DFT-HSE06 gives the (110) facet of Mg3Sc4Ru [P4/mmm] (4.5 Å thick layer) a density of states within about 0.2 eV of the Fermi energy of 0.595 states/eV per atom.
DFT-HSE06 gives BaVF6 [R-3m] a calculated energy band gap of 3.3 eV.
PET-OMat-S (machine-learned potential) predicts that orthorhombic AgInSe2 has a formation energy of -0.4 eV atom⁻¹. Experimentally, AgInSe2 (I-42d) has a formation enthalpy of -241.8 kJ/mol.
DFT (LDA) gives the (010) facet of MgSn2Sb2 [Cmc2_1] (8.6 Å thick layer) (remark: doubtful: it includes the strain energy of another functional's geometry) a surface energy γ of 0.4 J m-2.
DFT-r2SCAN gives SrCaSi4 [I-4m2] a unit-cell parameter a of 4.358 Å and a unit-cell parameter c of 13.66 Å.
DFT (LDA) predicts that Ga replacing B (10-fold site) in Mo5B3 [Fmmm] (site fraction 1/12) (remark: doubtful: it includes the strain energy of another functional's geometry) has a substitution energy E_sub of 0.6 eV.
vdW-DF predicts that Y2NbVSe8 [I-4] has a me* of 1.31 m₀.
DFT-r2SCAN predicts that Au replacing Pd (site 1 of 3) in Pd3Al [P4/mbm] (site fraction 1/24) has a density of states within about 0.4 eV of the Fermi energy of 0.514 states/eV per atom.
DFT (LDA) gives the (010) facet of CaIr2B2 [Fddd] (6.9 Å thick layer) an E_vac − EF of 4.6 eV.
DFT-r2SCAN predicts that Cd3Zn2Se5 [Cm] has a Hill shear modulus of 19.75 GPa, an E_VRH of 53.05 GPa, a Hill-averaged Poisson ratio of 0.343, a polycrystalline P-wave velocity of 3.887 km/s, a polycrystalline shear wave velocity of 1.901 km/s and a Debye temperature from elastic constants of 214.0 K.
r²SCAN+rVV10 gives a 2D slab of WMoS3Se [C2/m] (3 ML) a me* of 0.49 m₀.
MACE-MPA-0 (machine-learned potential) gives Zn15CdS10Te6 [Cm] (near configuration) a pair interaction energy (negative = attractive) of -0.022 eV.
DFT-HSE06 predicts that SnGe12Si3 [Pm] has a calculated largest eigenvalue gap in the neighborhood of the Fermi level of 0.651 eV and a calculated highest occupied to lowest unoccupied eigenvalue gap of 0.651 eV.
DFT-HSE06 gives In substituting for Hg (site 3 of 3) in Hg3ZnTe4 [R3m] (1 in 12) a calculated largest eigenvalue gap in the neighborhood of the Fermi level of 0.225 eV and a calculated highest occupied to lowest unoccupied eigenvalue gap of 0.000 eV.
MACE-MPA-0 (machine-learned potential) gives C14 HfFe2 [P6_3/mmc] a formation energy of -0.3 eV atom⁻¹.
SevenNet-0 (machine-learned potential) predicts that CoPtCu [P4mm] has a single-crystal elastic constant C44 of 71.95 GPa, a Hill-averaged Poisson ratio of 0.363, a polycrystalline P-wave velocity of 4.281 km/s, a polycrystalline shear wave velocity of 1.986 km/s and a Debye temperature from elastic constants of 283.9 K.
PET-OMat-S (machine-learned potential) predicts that Co2AlGa3 [Pn-3m] has a formation energy of -0.2 eV atom⁻¹.
PET-OMat-S (machine-learned potential) gives CoNi3Cu2 [P3m1] a single-crystal elastic constant C44 of 64.01 GPa, a Hill-averaged Poisson ratio of 0.309, a polycrystalline P-wave velocity of 5.618 km/s, a polycrystalline shear wave velocity of 2.956 km/s and a Debye temperature from elastic constants of 441.5 K.
DFT-HSE06 gives a (11-20)-oriented film of YbZnSn (roughly 9 Å in thickness, outermost Sn sites occupied by In) an E_vac − EF of 3.9 eV.
DFT-PBEsol predicts that Zn6SnO8 [Fm-3m] has a me* of 0.20 m₀.
PET-MAD-S 1.6 (machine-learned potential) predicts that Be2Zn2Te3S [Cm] has a formation energy of -0.6 eV atom⁻¹.
BLYP gives Nb replacing Ta in TaB [Cmcm] (site fraction 1/14) (remark: doubtful: it includes the strain energy of another functional's geometry) a substitution energy E_sub of 0.0 eV.
DFT-r2SCAN gives TaNbTe8 [P422] a formation energy of -0.3 eV atom⁻¹.
DFT-PBEsol gives the (100) surface of Hf3Te [I-4] (11.1 Å film) a density of states within about 0.2 eV of the Fermi energy of 0.916 states/eV per atom.